Calculated properties

Compound  Symmetry  System  Method  Remark  Result
LaPtAuSi2  -  (100) film, about 11 Å thick (on the ordered crystal's own axes), with Zn for the outermost Au  PBEsol  -  density of states within about 0.2 eV of the Fermi level 0.449 states/eV per atom
RuIr2Co2  -  (0001) film, about 10 Å thick (on the ordered crystal's own axes)  LDA  -  density of states within about 0.2 eV of the Fermi level 1.509 states/eV per atom; spin polarisation near the Fermi level -5.89 %; largest spin moment on one atom 1.036 μB
VW2GeSi5  Fmm2  (010) surface, 6.8 Å film  r²SCAN+rVV10  -  density of states within about 0.2 eV of the Fermi level 0.611 states/eV per atom
(100)-oriented IrO2 surface  P42/mnm  6.7 Å film  r²SCAN  doubtful: the cells may differ in a second way, such as a distortion that only some of them made, so their differences needn't come from the stated change  density of states within about 0.2 eV of the Fermi level 0.747 states/eV per atom
(110)-oriented CuHfInPt surface  F-43m  6.8 Å film  HSEsol+SOC  doubtful  density of states within about 0.2 eV of the Fermi level 0.510 states/eV per atom
(010)-oriented Ga2Pd6Sc surface  C2/m  4.5 Å film  r²SCAN+SOC  -  density of states within about 0.2 eV of the Fermi level 0.307 states/eV per atom
IrPd2Zn5  I4/mmm  (100) surface, 5.8 Å film  HSE06  doubtful  density of states within about 0.2 eV of the Fermi level 0.277 states/eV per atom
LaNb2Al4  I4/mmm  (100) surface, 3.5 Å film  PBEsol  -  density of states within about 0.2 eV of the Fermi level 1.256 states/eV per atom
AgAlAu4Mg2  R-3m  -  r²SCAN  -  density of states within about 0.2 eV of the Fermi level 0.248 states/eV per atom
Sc4AsTe3  I4/mmm  (100) surface, 8.5 Å film  r²SCAN+SOC  doubtful  density of states within about 0.2 eV of the Fermi level 0.606 states/eV per atom
(110)-oriented CuNi2Ru surface  P4/mmm  7.3 Å film  r²SCAN  doubtful  density of states within about 0.2 eV of the Fermi level 1.292 states/eV per atom
CaZnGa3  -  (100) film, about 8 Å thick, with Mg for the outermost Ca  PBEsol  doubtful  density of states within about 0.2 eV of the Fermi level 0.386 states/eV per atom
(11-20)-oriented Ag3Cu2 surface  R-3m  11.1 Å film  HSE06  -  density of states within about 0.2 eV of the Fermi level 0.265 states/eV per atom
(001)-oriented Co5Ni2 surface  C2/m  5.4 Å film  HSE06  -  density of states within about 0.2 eV of the Fermi level 0.185 states/eV per atom; spin polarisation near the Fermi level 26.22 %; largest spin moment on one atom 2.336 μB
(001)-oriented GeY surface  I41/amd  21.3 Å film  LDA  -  density of states within about 0.2 eV of the Fermi level 0.694 states/eV per atom
ClHSc  R-3m  two-dimensional (2D) nanosheet, 1 layer  rVV10  -  density of states within about 0.2 eV of the Fermi level 0.223 states/eV per atom